orthorhombic CaAg3Zn2 (Cmmm)
functional: DFT-PBEsol
bulk modulus: 81 GPa

rhombohedral ordered Ga0.5Al0.5Sb (R3m)
functional: PET-OMAD-S (machine-learned potential)
bulk modulus: 48 GPa

monoclinic PbGe3Se2Te2 (Cm)
functional: PET-OMat-S (machine-learned potential)
bulk modulus: 30 GPa

tetragonal AuCu4 (I4/m)
functional: EAM (force field)
bulk modulus: 103 GPa

rhombohedral Cd4Zn3S5Te2 (R3m)
functional: PET-OMat-S+D3(BJ) (machine-learned potential)
bulk modulus: 54 GPa

monoclinic PbZnSeTe (Cc)
functional: DFT-PBEsol
bulk modulus: 34 GPa

orthorhombic ordered Cd0.2Hg0.4Zn0.4S (Imm2)
functional: DFT-PBEsol
bulk modulus: 67 GPa

Al4PAs3 (P-4m2)
functional: GFN1-xTB (tight binding)
bulk modulus: 69 GPa